Calculations on tetragonal CdInAlTe₄ [I4̄, no. 82] (lattice fixed to that of ZnInAlTe₄) with HSE06 hybrid DFT yield a theoretical energy gap of 1.93 eV.